{"compound": "an adlayer of atomic N on Ru(10-15)", "system": "1.35 nm² cell", "method": "RPBE//rev-vdW-DF2", "average formation energy per adsorbate at a coverage of 0.7 nm⁻², relative to gas-phase N2 [eV]": -0.73, "average formation energy per adsorbate at a coverage of 3.0 nm⁻², relative to gas-phase N2 [eV]": -0.55, "average formation energy per adsorbate at a coverage of 5.9 nm⁻², relative to gas-phase N2 [eV]": -0.37, "average formation energy per adsorbate at a coverage of 8.9 nm⁻², relative to gas-phase N2 [eV]": -0.11, "average formation energy per adsorbate at a coverage of 11.8 nm⁻², relative to gas-phase N2 [eV]": 0.15}
{"compound": "an adlayer of OH on Si-terminated CoSi2(111)", "system": "1.12 nm² cell", "method": "rev-vdW-DF2", "remark": "not checked against measurements; the surface itself rearranges; lies above a mixture of thinner and denser layers in rev-vdW-DF2; may be far too high, as forms that rebuild the surface were set aside", "ΔE_f per adsorbate at 16.1 nm^-2 vs. H2O(g) and H2(g), mean [eV]": -0.80}
{"compound": "overlayer of H atoms on the mixed Si/Ti termination of C54-type TiSi2(131) (axes chosen so that a < b < c)", "system": "1.11 nm² cell", "method": "RPBE//rev-vdW-DF2", "remark": "not checked against measurements; the surface itself rearranges", "average formation energy per adsorbate at a coverage of 21.7 nm⁻², relative to gas-phase H2 [eV]": 0.04, "average formation energy per adsorbate at a coverage of 23.5 nm⁻², relative to gas-phase H2 [eV]": 0.09}
{"compound": "C/MoSi2(110) (atomic adlayer, tetragonal substrate, Mo/Si termination)", "system": "1.25 nm² cell", "method": "rev-vdW-DF2", "remark": "not checked against measurements; the surface itself rearranges; at best metastable in rev-vdW-DF2; may be far too high, as forms that rebuild the surface were set aside", "ΔE_f per adsorbate at 9.6 nm^-2 vs. CH4(g) and H2(g), mean [eV]": 2.45}
{"compound": "Mo(111) surface with a 2,4-pentanedionate adlayer", "system": "1.55 nm² cell, acac: acetylacetonate", "method": "rev-vdW-DF2", "remark": "not checked against measurements", "mean formation energy per adsorbate at 0.6 per nm², referenced to CH4(g), H2O(g) and H2(g) [eV]": 2.29, "mean formation energy per adsorbate at 1.9 per nm², referenced to CH4(g), H2O(g) and H2(g) [eV]": 2.19, "mean formation energy per adsorbate at 2.6 per nm², referenced to CH4(g), H2O(g) and H2(g) [eV]": 2.45, "mean formation energy per adsorbate at 3.2 per nm², referenced to CH4(g), H2O(g) and H2(g) [eV]": 2.73, "mean formation energy per adsorbate at 3.9 per nm², referenced to CH4(g), H2O(g) and H2(g) [eV]": 3.14}
{"compound": "atomic Al adlayer on Ir(211)", "system": "1.09 nm² cell", "method": "r²SCAN+rVV10//rev-vdW-DF2", "remark": "not checked against measurements", "mean energy of formation per adsorbate from Al(s) at 16.4 per nm² [eV]": -1.22}
{"compound": "an adlayer of NH2 on Ni/Si-terminated NiSi(111)", "system": "1.16 nm² cell", "method": "RPBE//rev-vdW-DF2", "remark": "not checked against measurements; the surface itself rearranges; at best metastable in rev-vdW-DF2", "ΔE_f per adsorbate at 13.8 nm^-2 vs. NH3(g) and H2(g), mean [eV]": 0.26}
{"compound": "atomic B adlayer on Rh(211)", "system": "1.07 nm² cell", "method": "rev-vdW-DF2", "remark": "the surface itself rearranges; lies above a mixture of thinner and denser layers in rev-vdW-DF2", "ΔE_f per adsorbate at 5.6 nm^-2 vs. BH3(g) and H2(g), mean [eV]": -1.93, "ΔE_f per adsorbate at 11.2 nm^-2 vs. BH3(g) and H2(g), mean [eV]": -1.79}